| formula | symmetry | theory | permittivity at 633 nm (ε1) | permittivity at 633 nm (ε2) |
|---|---|---|---|---|
| tetragonal Hf<sub>2</sub>Zn<sub>2</sub>In | P4/mbm | r2SCAN | 1.6 | 24 |